PBEsol+DMFT predicts that HfNbAl4 (F-43m, No. 216) has a largest local d moment surviving at long times in the paramagnet of 0.076 μ_B, a maximum equal-time d-shell moment of 1.742 μ_B and a m*/m_band of 1.041.
PBEsol+DMFT gives RhCo4 (R-3m, No. 166) a largest local d moment surviving at long times in the paramagnet of 0.854 μ_B, a maximum equal-time d-shell moment of 1.660 μ_B and a m*/m_band of 2.277.
PBEsol+DMFT gives CuPdAs (F-43m, No. 216) a largest local d moment surviving at long times in the paramagnet of 0.019 μ_B, a maximum equal-time d-shell moment of 0.757 μ_B and a m*/m_band of 1.022.
PBEsol+DMFT predicts that ScPt2Ni (P4/mmm, No. 123) has a largest local d moment surviving at long times in the paramagnet of 0.321 μ_B, a maximum equal-time d-shell moment of 1.025 μ_B and a m*/m_band of 1.712.
PBEsol+DMFT gives Zr4RuRh (P4/mmm, No. 123) a largest local d moment surviving at long times in the paramagnet of 0.067 μ_B, a maximum equal-time d-shell moment of 1.475 μ_B and a m*/m_band of 1.042.
PBEsol+DMFT predicts that Cr4N (Cmmm) has a largest local d moment surviving at long times in the paramagnet of 0.505 μ_B, a maximum equal-time d-shell moment of 2.125 μ_B and a m*/m_band of 1.513.
PBEsol+DMFT gives TiTaNbAl5 (P4/mmm, No. 123) a largest local d moment surviving at long times in the paramagnet of 0.104 μ_B, a maximum equal-time d-shell moment of 1.685 μ_B and a m*/m_band of 1.071.
PBEsol+DMFT predicts that Ta2FeCoNi4 (Cmmm, No. 65) has a largest local d moment surviving at long times in the paramagnet of 1.162 μ_B, a maximum equal-time d-shell moment of 1.992 μ_B and a m*/m_band of 2.005.
PBEsol+DMFT predicts that PdPtS4Cl4 (P-1, No. 2) has a largest local d moment surviving at long times in the paramagnet of 0.000 μ_B and a maximum equal-time d-shell moment of 0.959 μ_B.
PBEsol+DMFT predicts that VCu2Al (Fm-3m, No. 225) has a largest local d moment surviving at long times in the paramagnet of 1.791 μ_B, a maximum equal-time d-shell moment of 2.549 μ_B and a m*/m_band of 2.985.
PBEsol+DMFT gives ScNbAs (P4/nmm) a largest local d moment surviving at long times in the paramagnet of 0.054 μ_B, a maximum equal-time d-shell moment of 1.707 μ_B and a m*/m_band of 1.049.
PBEsol+DMFT predicts that Ta3W2Ti (P4/mmm, No. 123) has a largest local d moment surviving at long times in the paramagnet of 0.244 μ_B, a maximum equal-time d-shell moment of 1.633 μ_B and a m*/m_band of 1.071.